DFT results

DFT (PBEsol) gives Cl transport along the coincidence interface of Cu(111) with SiO2(0001) (α-quartz, O-terminated) (coincidence-site match of 4:1 surface cells, θ = 0°, SiO2 strain 2.8%, 2.8%) (remark: the same calculation in r2SCAN missed its lab check; an idealized interface; may depend on the cell's width) an activation energy for migration of the Cl interstitial or interstitialcy along [-101] of 1.90 eV and an activation energy for migration of the Cl interstitial or interstitialcy along [1-21] of 1.90 eV. RPBE gives intergranular diffusion of Cl in fcc Cu along the (321)[-111] symmetric tilt CSL boundary (Σ7) (remark: the same calculation in r2SCAN missed its lab check; may depend on the cell's width) an activation energy for migration of the Cl interstitial or interstitialcy along [-111] of 0.79 eV and an activation energy for migration of the Cl interstitial or interstitialcy along [1-45] of 0.79 eV.